formula & space group & system & method & result \\
\hline
HfO$_{3}$ & Cmcm, #63 & +0.5% isotropic strain within the (010) plane & r2SCAN+D3(BJ) & unit-cell edge length a 4.015 Å; unit-cell edge length b 14.34 Å; lattice constant c 3.224 Å; D$_{calc}$ 8.107 g/cm^3; ⟨d$_{NN}$⟩ 1.825 Å; shortest O–X distance (X in the first shell) 1.505 Å \\
Zr3ReAl3Si2 & P-62m & - & r2SCAN+rVV10 & enthalpy of formation -0.63 eV atom⁻¹ \\